compound  space group  case  functional  remark  result
ZrPd₂Mg  Fm3̄m, No. 225  -  DFT (PBEsol)  -  DOS within ~0.2 eV of EF 0.631 states/eV per atom
Lu₂S  P6₃mc, No. 186  -  DFT (LDA)  -  DOS within ~0.2 eV of EF 0.679 states/eV per atom
Ir₃PtCu₄  P4/mmm, No. 123  in the Ir₃PtAl₄ lattice  hybrid DFT (HSE06)  -  DOS within ~0.2 eV of EF 1.216 states/eV per atom
hcp Cd  P63/mmc  at 6 GPa  DFT (r2SCAN)  doubtful: the k-mesh, or the interpolation on it, may be too coarse  DOS within ~0.2 eV of EF 0.269 states/eV per atom; avg. Fermi velocity vF 11.93 10⁵ m/s; free-carrier plasma energy averaged over all directions 8.356 eV; free-carrier plasma energy in the ab plane 7.233 eV; intraband plasma energy for polarisation parallel to the c axis 10.24 eV; orientationally averaged ρλ figure of merit 10.45 10⁻¹⁶ Ω m²
Nb6GePt  Pm-3  -  LAK  doubtful: the average over energy may be far from the value at the Fermi level itself, and can even change the other way  DOS within ~0.2 eV of EF 1.470 states/eV per atom
Pb2ZnSnTe4  P4mm  -  vdW-DF3-opt2  -  DOS within ~0.2 eV of EF 0.195 states/eV per atom
InTeS  Cmcm, No. 63  -  WC  -  DOS within ~0.2 eV of EF 0.249 states/eV per atom
Nb₃Ru₄Ag  I4/mmm, No. 139  -  optB88-vdW  -  DOS within ~0.2 eV of EF 0.459 states/eV per atom
SrCaIr2Fe2Si4  C222  -  optB86b-vdW  -  DOS within ~0.2 eV of EF 0.621 states/eV per atom
AlMoSiN  P6₃mc, No. 186  -  DFT (r2SCAN)  -  DOS within ~0.2 eV of EF 0.478 states/eV per atom
Ti₃In  I4/mmm, No. 139  under uniaxial strain of +2% in the [001] direction, other dimensions fixed  DFT (PBEsol)  -  DOS within ~0.2 eV of EF 0.969 states/eV per atom; avg. Fermi velocity vF 2.394 10⁵ m/s; energy relative to the unstrained structure 3.876 meV per atom; longitudinal stress in uniaxial tension (+) or compression (−) 3.399 GPa
W₆AlSi  Pm3̄, No. 200  -  r2SCAN+SOC  -  DOS within ~0.2 eV of EF 0.434 states/eV per atom
Ba₂CuNiGe₆  Amm2, No. 38  at a pressure of 8 GPa  r2SCAN+SOC  -  DOS within ~0.2 eV of EF 0.298 states/eV per atom
AuCd-type NbPt  -  [010], [001] shear strain component = +3.6%  DFT (r2SCAN)  -  DOS within ~0.2 eV of EF 0.843 states/eV per atom; avg. Fermi velocity vF 4.111 10⁵ m/s; energy relative to the unstrained structure 4.483 meV per atom; shearing stress 2.388 GPa
Au₂Al  C2/m, No. 12  -  DFT (PBEsol)  -  DOS within ~0.2 eV of EF 0.250 states/eV per atom
RuW₂N₃  Cm, No. 8  -  DFT (PBEsol)  -  DOS within ~0.2 eV of EF 0.291 states/eV per atom; Voigt–Reuss–Hill shear modulus 142.2 GPa; VRH Young's modulus 371.2 GPa; free-carrier plasma energy averaged over all directions 3.286 eV; orientationally averaged ρλ figure of merit 19.09 10⁻¹⁶ Ω m²; Poisson's ratio (Voigt–Reuss–Hill average) 0.305
Mo2Cu3Ni  P-6m2  on the lattice of Mo2Ru3Ni  DFT (r2SCAN)  -  DOS within ~0.2 eV of EF 0.841 states/eV per atom
RhAl  P42/mmc  -  DFT (r2SCAN)  -  DOS within ~0.2 eV of EF 0.576 states/eV per atom
TaMo2  Cmmm  -  DFT (r2SCAN)  -  DOS within ~0.2 eV of EF 0.471 states/eV per atom; free-carrier plasma energy averaged over all directions 7.458 eV; orientationally averaged ρλ figure of merit 7.795 10⁻¹⁶ Ω m²
HfNb2VC4  P4/mmm  -  DFT (LDA)  -  DOS within ~0.2 eV of EF 0.435 states/eV per atom
NbVIr2  P4/mmm  -  DFT (PBEsol)  -  DOS within ~0.2 eV of EF 0.848 states/eV per atom; avg. Fermi velocity vF 4.311 10⁵ m/s; Voigt–Reuss–Hill shear modulus 129.0 GPa; VRH Young's modulus 337.4 GPa; elastic stiffness constant C11 494.1 GPa; elastic stiffness constant C12 151.3 GPa
Yb₆LuScO₂  Fm3̄m, No. 225  -  DFT (r2SCAN)  doubtful  DOS within ~0.2 eV of EF 1.026 states/eV per atom
AuAgIn4  P2/m  on the lattice of AuAgSn4  DFT (PBEsol)  -  DOS within ~0.2 eV of EF 0.380 states/eV per atom
PdPtCl₆  R3̄, No. 148  -  SG4  -  DOS within ~0.2 eV of EF 0.877 states/eV per atom